Computed values

Q: What does HSE06 hybrid DFT give for Li_Zn in ZrZnInAl (space group Pmmm) (1/8 substitution)?
A: The substitution energy is -0.07 eV.

Task: estimate the r2SCAN+D3(BJ)-ATM result for Si substituting for Al in SrAl2Te4 (space group Cccm) (1 in 8) (remark: doubtful: it includes the strain energy of another functional's geometry).
Answer: substitution energy 2.12 eV

Task: estimate the HSE06@PBE result for a two-dimensional (2D) nanosheet of 1T-SnSSe (5-layer slab).
Answer: calculated smallest direct gap 1.325 eV

Task: estimate the optPBE-vdW result for the (10-10) surface of Mg3RhPt2 (space group P-3m1) (11.4 Å film).
Answer: work function 4.27 eV